First-principles data

Formula & Case & Method & Remark & Result \\
\hline
a-Si3N4 surface bearing 4.3 NH2 groups and 4.3 NH groups per nm² & reaction [C4H11N]* + MoO2Cl2 → [C4H11N]·MoO2Cl2 at a full inhibitor layer of butylamine (bound by BuNH2 → C4H11N*; 1.7 per nm²), simulation cell cross-section 1.16 nm² & r2SCAN+rVV10 & not checked against measurements; an unconfirmed saddle; its edge-sharing tetrahedra may be unusually reactive; one patch of a glass that a learned potential made; the slab has a lower form & apparent activation energy relative to the separated reactants -1.08 eV; activation energy from the adsorbed state 0.75 eV \\
clean tungsten (110) surface & reaction HfCp(OMe)3 → Hf(C5H5)(OMe)2* + OMe* (HfCp(OMe)3 = (cyclopentadienyl)trimethoxohafnium) at a full inhibitor layer of acetylacetone (enol) (bound by Hacac → C5H7O2* + ½ H2; 2.7 per nm²), simulation cell cross-section 1.48 nm² & rev-vdW-DF2//r2SCAN+rVV10 & not checked against measurements & apparent activation energy relative to the separated reactants 2.00 eV; activation energy from the adsorbed state 2.54 eV; shift of the transition-state energy by the inhibitor, inhibited less uninhibited surface, each at its best site 4.77 eV; reaction energy from the separated reactants to the adsorbed products 0.69 eV \\
amorphous SiO2 surface with an OH density of 4.1 nm⁻² & reaction [C8H17O3P]H* + RuO4 → [C8H17O3P]ORuO2(OH)* at a full inhibitor layer of octylphosphonic acid (bound by OctPO3H2 + OH* → PC8H18O3* + H2O; 4.1 per nm²), less one molecule per cell,, simulation cell cross-section 1.45 nm² & r2SCAN+rVV10 & not checked against measurements; an unconfirmed saddle; one patch of a glass that a learned potential made; the reference layer relaxed to a lower form; the slab has a lower form & apparent activation energy relative to the separated reactants 0.73 eV; activation energy from the adsorbed state 1.33 eV \\
amorphous HfO2 surface with an OH density of 6.7 nm⁻² & reaction O-[C3H9Si]* + Hf(OtBu)4 → O-Hf(OtBu)3* + [C3H9Si]OtBu (Hf(OtBu)4 = tetrakis(tert-butoxo)hafnium) at a full inhibitor layer of (dimethylamino)trimethylsilane (bound by SiMe3(NMe2) + H* → SiC3H9* + C2H7N; 2.5 per nm²), less one molecule per cell,, simulation cell cross-section 1.19 nm² & optB88-vdW//r2SCAN+rVV10 & not checked against measurements; an unconfirmed saddle; one patch of a glass that a learned potential made & apparent activation energy relative to the separated reactants 0.27 eV \\
bare Cu(111) & reaction Ru(EtCp)2 → C14H17Ru* + H* (by C-H scission; Ru(EtCp)2 = bis(ethylcyclopentadienyl)ruthenium) at a full inhibitor layer of 2,2,6,6-tetramethyl-3,5-heptanedione (enol) (bound by Hthd → C11H19O2* + ½ H2; 1.3 per nm²), 1.48 nm² cell & r2SCAN+rVV10 & not checked against measurements; the inhibitors move aside, over an unknown barrier & apparent activation energy relative to the separated reactants 0.72 eV; activation energy from the adsorbed state 1.48 eV; shift of the transition-state energy by the inhibitor, inhibited less uninhibited surface, each at its best site 0.76 eV; reaction energy from the separated reactants to the adsorbed products -0.14 eV \\
clean TiN (100) facet & reaction [C4H9S]* + Mo(MeCp)(CO)2(NO) → [C4H9S]Mo(MeCp)(CO)(NO)* + CO (Mo(MeCp)(CO)2(NO) = dicarbonyl(methylcyclopentadienyl)(nitrosyl)molybdenum) at a full inhibitor layer of butanethiol (bound by BuSH → C4H9S* + ½ H2; 5.6 per nm²), simulation cell cross-section 1.78 nm² & rev-vdW-DF2//r2SCAN+rVV10 & not checked against measurements; from a constrained structure, not a true saddle; the reference layer relaxed to a lower form & apparent activation energy relative to the separated reactants 4.30 eV \\
amorphous Al2O3 surface with an OH density of 7.2 nm⁻² & reaction [CHO2]* + MoO2Cl2 → Cl* + [CHO2]MoO2Cl* at a full inhibitor layer of HCOOH (bound by HCOOH + OH* → CHO2* + H2O; 4.5 per nm²), less one molecule per cell,, simulation cell cross-section 1.11 nm² & r2SCAN+rVV10 & not checked against measurements; one patch of a glass that a learned potential made; other bonds change too; the slab has a lower form & apparent activation energy relative to the separated reactants 0.02 eV; activation energy from the adsorbed state 0.92 eV; reaction energy from the separated reactants to the adsorbed products -0.51 eV \\
bare Pt(111) & reaction MoO2Cl2 → MoO2Cl* + Cl*, 1.07 nm² cell & r2SCAN+rVV10 & this method missed its lab check on barriers; a higher saddle may lie on the way; a lower path may exist; its electronic state is in doubt & apparent activation energy relative to the separated reactants -1.59 eV \\